Crystal & Symmetry & System & Theory & Remark & E$_f$ [eV] \\
\hline
ordered W$_{0.5}$Mo$_{0.5}$S$_2$ & Pmma, #51 & neutral vacancy on the sulfur sublattice (next to 1 Mo and 2 W), 24-atom host supercell, chemical potentials taken from the elemental phases & PET-OMat-S+D3(BJ) (machine-learned potential) & - & 3.52 \\
CdTiPAs & R3m & neutral Ti vacancy, under +1% of biaxial strain in the (0001) plane (on the ordered crystal's own axes), 32-atom cell, from the pure elements & LAK & doubtful: it includes the strain energy of another functional's geometry & 2.63 \\
ZrTaIr$_2$Si$_2$ & Pmn2$_1$, #31 & neutral vacancy on the zirconium sublattice, 24-atom host supercell, chemical potentials taken from the elemental phases & SevenNet-l3i5 (machine-learned potential) & - & 3.13 \\
NbWS$_3$Se & P1, #1 & neutral vacancy on the sulfur sublattice (site 6 of 6), 24-atom host supercell, chemical potentials taken from the elemental phases & PET-OMat-S (machine-learned potential) & doubtful: it includes the strain energy of another functional's geometry & 3.35 \\
ZrMo2 & I41/amd & neutral Zr vacancy, under -0.8% of biaxial strain in the (001) plane, 24-atom cell, Mo-rich & r2SCAN & - & 5.23 \\
ordered Sn$_{0.25}$Ge$_{0.75}$ & P3m1, #156 & neutral vacancy on the germanium sublattice (next to 4 Ge), 36-atom supercell, Ge-rich conditions & LDA & - & 1.05 \\
Si$_7$C & Cm, #8 & neutral vacancy on the silicon sublattice (site 3 of 7), 32-atom supercell, C-rich conditions & PBEsol & - & 2.58 \\
chalcopyrite CuGaSe$_2$ & I$\bar{4}$2d, #122 & neutral vacancy on the copper sublattice, 32-atom host supercell, chemical potentials taken from the elemental phases & PBE & - & 0.44 \\